Computed values

Task: estimate the r²SCAN result for the Ti_Zr–V_O complex in m-ZrO2 (defect charge +2, O site with CN = 3, host d(O–Zr) = 2.05–2.16 Å) (remark: such values missed their lab check).
Answer: initial-state O 1s binding-energy shift from the perfect crystal (one atom 1.9 Å from the defect's centre) 0.69 eV, initial-state O 1s binding-energy shift from the perfect crystal (one atom 2.0 Å from the defect's centre) 0.76 eV, initial-state O 1s binding-energy shift from the perfect crystal (one atom 2.2 Å from the defect's centre) 0.52 eV, initial-state O 1s binding-energy shift from the perfect crystal (one atom 2.4 Å from the defect's centre) 0.25 eV, initial-state O 1s binding-energy shift from the perfect crystal (one atom 2.9 Å from the defect's centre, the lower in value of 2 sorts there) 0.51 eV and initial-state O 1s binding-energy shift from the perfect crystal (one atom 2.9 Å from the defect's centre, the higher in value of 2 sorts there) 0.78 eV

Task: estimate the r²SCAN+rVV10 result for S-substituted polar orthorhombic Hf0.5Zr0.5O2 (Pca2_1) with S on 1.56% of the anion sites (σ = 0, single SQS configuration, Hf16Zr16O63S).
Answer: effective coordination number of S 3.3 and mean bond length of S 2.439 Å

Task: estimate the r²SCAN+rVV10 result for the reaction Ga(CH3)2* + H* → GaCH3* + CH4(g) (elimination from an adsorbed fragment; the group's CH3 leaves with the other site's H, and its Ga atom bonds to that site) at neighbouring atoms of two dimers in one row (Si-Ga(CH3)2 and Si-H) on otherwise H-covered Si(001)-2×1 (2.36 nm² cell) (remark: its k-points omit Γ, so the gap may be too wide).
Answer: highest occupied level of the slab (before the step, relative to vacuum) -5.24 eV, lowest unoccupied level of the slab (before the step, relative to vacuum) -3.26 eV and highest occupied level of the slab (after the step, with any gaseous product gone, relative to vacuum) -5.24 eV

Task: estimate the r²SCAN+rVV10 result for free-standing ZnO(110) film, zinc blende (F-43m), 10 cation layers (indices based on a 4.5 × 4.5 × 4.5 Å unit cell, 2×2 supercell, coverage of 6 H2O per 58 Å² on each side) (remark: the same calculation in HSE06 missed its lab check; sensitive to the arrangement of H; the k-mesh can miss a band edge).
Answer: ionisation energy (from the bulk band edge, mean of both faces) 5.20 eV

Q: What does HISS give for the Se_O defect in bixbyite In2O3 (space group Ia-3, cubic) (overall spin moment 1 μB when the defect charge is +3, 0 μB when it is +2, metastable arrangement when it is +2) (remark: it has rearranged away from the named sites; one charge is never the lowest (negative U); such barriers missed their lab check, and real ones can be far lower)?
A: The classical capture barrier from the configuration-coordinate curves (electron capture at charge +3) is 0.06 eV and the Marcus capture barrier (electron capture at charge +3) is 0.11 eV.

Task: estimate the RPBE on rescaled r²SCAN geometries result for a freestanding (010) thin film (t = 1.73 nm) of ZrSi2 (space group Cmcm, orthorhombic) ([100] transport at 300 K, 11 atomic layers, two Si-terminated surfaces with an as-cut outer Si–Zr interlayer distance of 2.14 Å) (remark: not checked against measurements).
Answer: ballistic conductance per width (Fermi level shifted by -0.2 eV) 13.2 G₀/nm, ballistic conductance per width (Fermi level shifted by -0.1 eV) 12.4 G₀/nm, ballistic conductance per width (Fermi level shifted by +0.1 eV) 11.8 G₀/nm and ballistic conductance per width (Fermi level shifted by +0.2 eV) 11.7 G₀/nm

Q: What does TASK give for an N vacancy with added F near the interface of Si3N4 on the polar faces of Al0.25Ga0.75N (1.2 Å into amorphous Si3N4 from interface 1 (metal-polar Al0.25Ga0.75N(0001)/Si3N4)) (remark: one site in one model; the same calculation in HSE06 missed its lab check)?
A: The transition level above valence band of Al0.25Ga0.75N (+2/0) is 2.20 eV.

Q: What does r²SCAN+rVV10 give for the Cu_Ga defect in AlGaSb2 (space group P-4m2, tetragonal) (alloy with an ordered atomic arrangement) (remark: the spin is unsure)?
A: The unpaired electrons (charge -1) is 1, the unpaired electrons (charge -2) is 0.0 and the local moment on the Cu atom (charge -1, in its PAW sphere) is 0.11 μB.

Q: What does r²SCAN give for an O atom (bonded to 2 In and 2 Zn; 3.96 Å from the defect) at interstitial H (charge -1; as H on metal; nearest metals Zn at 1.6 Å, In at 1.9 Å, Ga at 2.5 Å, Ga at 3.0 Å and Ga at 3.4 Å) in a-InGaZnO (In:Ga:Zn = 1:1:2) (remark: not checked against measurements; a learned potential made the glass; usually not the lowest form at this charge; includes a lasting rearrangement of the glass; without the cell's charged background, about 0.2 eV higher per unit of positive charge; with the core hole its sign may differ)?
A: The initial-state O 1s binding-energy shift (relative to its element's mean in the defect-free film) is -0.07 eV and the initial-state O 1s binding-energy shift (relative to the same atom without the defect) is -0.07 eV.

Task: estimate the r²SCAN result for the Al_Y–Zr_Y complex in cubic Y2O3 (charge-state-specific ground-state geometry) (remark: not checked against measurements).
Answer: lowest principal value of the elastic dipole (positive if it expands the crystal) (charge +1, Fermi level at the valence band top) -24.0 eV, middle principal value of the elastic dipole (positive if it expands the crystal) (charge +1, Fermi level at the valence band top) -11.7 eV and highest principal value of the elastic dipole (positive if it expands the crystal) (charge +1, Fermi level at the valence band top) -7.9 eV

Q: What does G0W0@ωB97X-D3(BJ)//ωB97X-D3(BJ) give for gaseous ZnCl(StBu) (name: (tert-butanethiolato)chlorozinc) (remark: not checked against measurements)?
A: The binding energy of occupied level 2 (counted from the highest, with levels of like energy grouped) is 10.5 eV, the binding energy of occupied level 3 (counted from the highest, with levels of like energy grouped) is 11.5 eV, the binding energy of occupied level 4 (counted from the highest, with levels of like energy grouped) is 11.5 eV, the binding energy of occupied level 5 (counted from the highest, with levels of like energy grouped) is 11.6 eV, the binding energy of occupied level 6 (counted from the highest, with levels of like energy grouped) is 12.5 eV and the binding energy of occupied level 7 (counted from the highest, with levels of like energy grouped) is 13.0 eV.

Task: estimate the LAK with a full core hole on r²SCAN geometries result for an O atom (neighbours Ga at 1.77 Å (which has 4 O), Ga at 1.82 Å (3 O); 2.96 Å from the defect) at an O vacancy (charge 0; the missing O was bonded to 3 Ga; nearest metals Ga at 1.5 Å, Ga at 1.5 Å, Ga at 3.4 Å, Ga at 3.7 Å and Ga at 3.7 Å) in a-InGaO (In:Ga = 1:5) (1 eV line broadening, absolute energy scale set by the measured peak of ZnO) (remark: such values missed their lab check; a learned potential made the glass; includes a lasting rearrangement of the glass).
Answer: peak energy of the O K-edge absorption (5th of 5 peaks) 546.5 eV

Task: estimate the r²SCAN on r²SCAN+rVV10 geometries result for a C atom (in C4H13AlNO; bonded to 3 H and C) of the adsorbed product of the step O-AlH2(NEtMe2)* + H2O → O-AlH(OH)(NEtMe2)* + H2 (earlier: AlH3(NEtMe2) binds at O-H and loses H as H2) on hydroxylated α-Al2O3(0001), with 15.3 bridging OH per nm² (coverage 0.73 per nm²) (remark: the product may have lower forms).
Answer: Bader charge of C (ground state) -0.02 e, Bader charge of C (with the core hole, counting its charge) -1.12 e and adsorbate's gain of Bader electrons with the core hole (which overstates the charge transfer) 0.07

Q: What does r²SCAN+rVV10//rev-vdW-DF2 give for the reaction Ni(EtCp)2* + O* → Ni(EtCp)* + cyclo[C(CH2CH3)(O)CHCHCHCH]* on Ni(111) (remark: this method puts whole depositions too far uphill)?
A: The reaction energy (each species adsorbed separately) is -0.80 eV.

Task: estimate the r²SCAN-D4/SMD//B3LYP-D4 result for aqueous acid attack by H3O⁺ on cluster-modeled low-k organosilicate (Si(CH3)(OH)2-OSiH3) with hydrolytic Si-O bond rupture (2 extra explicit H2O, [etchant] = 1 M, associative pathway) (remark: this method missed its lab check; probably too high, as the hydronium must stay beside the bond).
Answer: Gibbs energy of the reactant complex relative to the separated reactants (25 °C) 16.5 kJ/mol, Gibbs energy of the first transition state relative to the separated reactants (Si-O forms and H transfer, 25 °C) 83.9 kJ/mol, Gibbs energy of the intermediate relative to the separated reactants (adduct, 25 °C) 77.0 kJ/mol, Gibbs energy of the second transition state relative to the separated reactants (Si-O breaks and H transfer, 25 °C) 87.4 kJ/mol and Gibbs energy of the product complex relative to the separated reactants (25 °C) 42.0 kJ/mol

Q: What does HSE give for carbon substituted for silicon near the interface of SiO2 with the (11-20) face of 4H-SiC (0.9 Å into 4H-SiC from interface 1, site bonded to 3 C + 1 O) (remark: one site in one model; this method missed its lab check)?
A: The transition level above valence band of 4H-SiC (0/-1) is 3.10 eV, the transition level below conduction band of 4H-SiC (0/-1) is 0.03 eV, the transition level above valence band of amorphous SiO2 (0/-1) is 5.51 eV and the transition level below conduction band of amorphous SiO2 (0/-1) is 1.96 eV.

Task: estimate the r²SCAN result for Ag on Si's site in zinc-blende SiGe (space group F-43m) (an ordered alloy, net spin 2 μB at charge +1 and 1 μB at charge 0) (remark: the spin is unsure; such values missed their lab check).
Answer: emission width at 0 K (electron capture at charge +1) 0.03 eV

Task: estimate the HSE06 on r²SCAN geometries result for a Ga atom (bonded to 4 O; 3.72 Å from the defect) at an O vacancy holding two H (charge +2; as one H on metal and a hydroxyl; the missing O was bonded to 2 Ga and 1 Zn; nearest metals Ga at 1.9 Å, Ga at 1.9 Å, Ga at 2.9 Å, Zn at 3.0 Å and Zn at 3.3 Å) in a-GaZnO (Ga:Zn = 1:2) (remark: such values missed their lab check; a learned potential made the glass).
Answer: quadrupole coupling C_Q of ⁷¹Ga 16.9 MHz

Q: What does RPBE give for Ag at the coincidence boundary between Cu (111) and W (110) (interfacial solute density of one atom per 1.11 nm², 10:8 surface cells in coincidence at 5.3°, tungsten layer strained by -0.3% and -2.3%) (remark: the same calculation in r2SCAN missed its lab check; an idealized interface, with no sites tried inside the W; the conductor would break within itself first)?
A: The Rice-Wang change in the work of separation per solute atom (negative if embrittling) (solute on the Cu fracture surface) is -0.36 eV.

Task: estimate the RPBE//r²SCAN+rVV10 result for the etch reaction MgO(s) + 2 HCl(g) + 2 THF(g) → MgCl2(THF)2(g) + H2O(g) of bulk MgO (space group Fm-3m) (remark: only r2SCAN+rVV10 has a lab check's verdict).
Answer: overall reaction energy per atom removed -0.99 eV

Q: What does detailed balance with unit sticking on RPBE//rev-vdW-DF2 give for AlF3 on Al-terminated D0₂₃-ZrAl3(110) (remark: the same calculation in rev-vdW-DF2 missed its lab check on binding energies)?
A: The log10 of the desorption rate constant in s⁻¹ (200 °C) is -1.0, the log10 of the desorption rate constant in s⁻¹ (300 °C) is 2.1 and the log10 of the desorption rate constant in s⁻¹ (400 °C) is 4.2.

Task: estimate the r²SCAN+rVV10 result for the band of the antisymmetric W-F stretch of F bonded to Ru and W (one mode per cell) at the reacting site before the step WF4* → WF3* + F* (earlier: WF6 dissociates at its bond to F, then the fragment gives F to the face) on Ru(0001) with no preadsorbed species (in-plane cell area of 1.0 nm²) (remark: not checked against measurements).
Answer: infrared intensity (per cell, field normal to the surface) 0.0 km/mol

Task: estimate the HISS result for H interstitial near the Al2O3–Ge(001) interface (1.8 Å into the amorphous Al2O3 from interface 1, the upper (001) face of Ge against Al2O3, bonded to 1 O at charge +1, bonded to 1 O at charge -1, Fermi level at the VBM of Ge, against H2 molecules) (remark: one site in one model; not checked against measurements).
Answer: formation energy (charge +1) -1.19 eV

Task: estimate the RPBE//r²SCAN+rVV10 result for the reaction Cu* + 2 Cl* + 2 CH3COOH(g) → Cu vacancy + Cu(CH3COO)2(g) + 2 HCl(g) at a top Cu atom (originally bonded to 4 Cl) on CuCl2 (001) surface (surface area of 1.67 nm² per cell) (remark: r2SCAN+rVV10 missed its lab check on which materials etch; a lower magnetic state may exist; its electronic state is in doubt).
Answer: overall reaction energy per atom removed 1.73 eV

Task: estimate the r²SCAN result for an O atom (bonded to 3 In and 1 Zn; 2.62 Å from the defect) at an O vacancy with one H 2.0 Å away (charge -1; as H on metal; the missing O was bonded to 3 In and 1 Zn; the metals nearest to the vacant site are Zn at 1.5 Å, In at 2.0 Å, In at 2.3 Å, In at 2.8 Å and In at 3.0 Å) in amorphous In-Zn oxide (In:Zn = 1:1) (remark: such values missed their lab check; a learned potential made the glass; it may ionize in a larger cell; metals trap two of the electrons, and in HSE06 such forms are almost never as stable as charge +1).
Answer: quadrupole coupling C_Q of ¹⁷O -2.32 MHz and field-gradient asymmetry η 0.80

Task: estimate the HISS result for a substitutional chlorine impurity (Cl_O) in an amorphous oxide of Ga and Zn in the atomic ratio 5:1 (at the oxygen site bound to gallium at 1.81 and 1.92 Å and to zinc at 2.02 Å before defect formation) (remark: a learned potential made the glass; not checked against measurements; one site in one model; the ion has left its site, so it's more like an interstitial near a neutral vacancy; includes a lasting rearrangement of the glass).
Answer: transition level below conduction band (+1/-1) 0.00 eV

Q: What does r²SCAN give for Pca2₁ HfO2 with 12.5% Y on cation sites, compensated by vacancies on 3.12% of O sites (coherently strained (111) film, -2% biaxial, disorder represented by one Hf28Y4O62 quasirandom cell, single ferroelectric domain, 1-axis long, 3-axis parallel to the fluorite-referenced polarization) (remark: not checked against measurements)?
A: The elastic constant C11 is 383 GPa, the elastic constant C22 is 406 GPa, the elastic constant C33 is 410 GPa, the elastic constant C23 is 145 GPa, the elastic constant C13 is 135 GPa and the elastic constant C12 is 161 GPa.

Task: estimate the r²SCAN ΔSCF on r²SCAN+rVV10 geometries result for a surface O atom (bonded to 2 Hf, and to Ta of the adsorbate; 1.2 Å below the adsorbate-free surface's top heavy atom) beside the adsorbed product of the step O-H* + Ta(NMe2)5 → O-Ta(NMe2)4* + HNMe2 on amorphous HfO2 with 6.7 OH per nm² (coverage 0.84 per nm²) (remark: its lab check passed, but had no case like this; one small patch, and a learned potential made the glass; the product may have lower forms).
Answer: core-level O 1s binding energy (from the vacuum level of the adsorbate-free surface, calibrated to one measured line) 534.69 eV, core-level O 1s binding-energy shift (relative to the substrate's own line) 0.34 eV, initial-state part of the O 1s shift (relative to the substrate's own line) 0.40 eV and final-state (screening) part of the O 1s shift (relative to the substrate's own line) -0.06 eV

Task: estimate the rev-vdW-DF2 result for the band of the antisymmetric C-H stretch of CH2 bonded to C and N (the higher in wavenumber of 2 such; 2 modes per cell) at the reacting site after the step Hf(NEtMe)4 → Hf(NEtMe)3* + NEtMe* on bare buckled-dimer Ge(100)-p(2×2) surface (in-plane cell area of 1.3 nm²) (remark: the product may have lower forms).
Answer: mean length of the stretching bonds 1.107 Å

Q: What does harmonic transition-state theory on r²SCAN+rVV10//rev-vdW-DF2 give for the reaction RuF* + H* → Ru* + HF* on Al/Ru-terminated RuAl(110) (remark: the same calculation in rev-vdW-DF2 missed its lab check on barriers; the saddle is only one stage's, and another may be higher; DFT didn't follow the whole path; the slab's lower magnetic state isn't used)?
A: The log10 of the forward rate constant in s⁻¹ (200 °C, per site at unit coverages) is -5.7, the log10 of the forward rate constant in s⁻¹ (300 °C, per site at unit coverages) is -2.4, the log10 of the forward rate constant in s⁻¹ (400 °C, per site at unit coverages) is 0.0 and the log10 of the backward rate constant in s⁻¹ (300 °C, per site at unit coverages) is 11.4.

Task: estimate the PBEsol on r²SCAN+rVV10 geometries result for a t-Hf0.5Zr0.5O2 (001) slab in vacuum (P42/nmc, 6 cation layers) (cations ordered in alternating Hf and Zr planes, 4 H2O added to each face of the 26 Å² surface cell, Miller indices for a 3.6 × 3.6 × 5.2 Å cell) (remark: the same calculation in r2SCAN+rVV10 missed its lab check; it may have no barrier to the lower form; only metastable).
Answer: surface energy (mean of both faces, relative to the crystal and free H2O at 0 K) -1.0 J/m2

Task: estimate the transition-state theory on RPBE-D3(0) on r²SCAN+rVV10 geometries result for one HF molecule on free-standing graphene with a four-atom hole (one C and its three neighbours) (remark: not checked against measurements; assumes that the spin changes freely; rough, by a factor of ten or more; no tunnelling).
Answer: log10 of the rate of crossing the barrier through the sheet in s⁻¹ (per opening, from the gas at 1 bar, 25 °C) -39.4 and log10 of the rate of crossing the barrier through the sheet in s⁻¹ (per opening, from the gas at 1 bar, 400 °C) -14.7